DFT results

When the etch step (*NH)(*O)2SiF + CH3F(g) → (*NH)(*O)SiF2 + *OCH3 (CH3F breaking the Si-O back bond; NH in place of one of the site's O neighbours) on α-cristobalite SiO2(101) at a single-silanol coverage of 4.9 groups/nm² (computational cell spanning 1.63 nm² in the surface plane) is calculated with RPBE//r2SCAN+rVV10 (remark: r2SCAN+rVV10 missed its lab check on barriers), the activation energy from the adsorbed state is 3.62 eV, the transition-state energy relative to the separated reactants is 3.56 eV and the reverse barrier height is 1.78 eV. When the reaction GeH3SiH3(g) → GeH3* + SiH3* (dissociative adsorption) at two bonded surface atoms (bare Si and bare Si) on Si(110) slab with the remaining surface sites capped by H atoms (calculated in a cell of 1.25 square nanometers) is calculated with HSE06-D3(BJ)//r2SCAN+rVV10 with a ωB97M-V cluster correction (remark: r2SCAN+rVV10 missed its lab check on barriers; a lower path may exist), the activation energy from the adsorbed state is 0.94 eV, the transition-state energy relative to the separated reactants is 0.32 eV, the activation barrier for the reverse reaction is 2.99 eV and the overall ΔE‡ (greatest rise from any state to any that follows it) is 0.94 eV.